{"compound": "orthorhombic Pd₂Ge₃", "space_group": "#62", "method": "SevenNet-0 (machine-learned potential)", "remark": "doubtful: it relaxed to a cell whose proportions differ from the given one's by over 8%", "bulk modulus B_0 [GPa]": 95}